compound & symmetry & system & functional & remark & result \\
\hline
Mn₂ZnGaGe₂ & Cmcm, #63 & - & DFT-PBEsol & - & Poisson's ratio (Voigt–Reuss–Hill average) 0.269; speed of sound (longitudinal, polycrystalline) 5.468 km s⁻¹; transverse elastic wave velocity in the polycrystal 3.074 km s⁻¹; elastic Debye temperature θD 419.6 K \\
AgF2 & P21/c & +1% biaxial strain in the (001) plane & DFT-r2SCAN & - & lowest zone-centre optic mode frequency (negative when imaginary) 47.81 cm⁻¹ \\
CaLu₂SnO₆ & R3, #146 & - & r²SCAN+D3(BJ) & - & static dielectric constant κ 12 \\
CaCd₂ZnTe₄ & R3m, #160 & - & SCAN+rVV10 & - & harmonic mean of the directional hole effective masses 0.393 m0 \\
CaAlGa₃ & I4̄m2, #119 & - & PET-OMat-S (machine-learned potential) & - & volume 21 Å^3/atom \\
NBrCl & P1̄, #2 & - & GW (G₀W₀@HSE06) & - & calculated bandgap 5.1 eV \\
BaSrPH & P6₃mc, #186 & - & DFT-PBEsol & - & static dielectric constant κ 14 \\
Mg4SnSiO8 & I-4 & - & DFT-PBEsol & - & ΔHf -2.5 eV atom⁻¹ \\
Ca₆ZrO₈ & Fm3̄m, #225 & - & DFT (LDA) & doubtful: it includes the strain energy of another functional's geometry & ΔHf -3.4 eV atom⁻¹ \\
Cs2TiSe3 & Cmcm & - & DFT-HSE06 & - & volume 36 Å^3/atom \\
GaAl₅P₅As & Cm, #8 & - & PET-OMat-S (machine-learned potential) & - & ΔHf -0.6 eV atom⁻¹ \\
In₂AsBi & I4̄2d, #122 & - & PET-MAD-S 1.6 (machine-learned potential) & - & bulk modulus K 44 GPa \\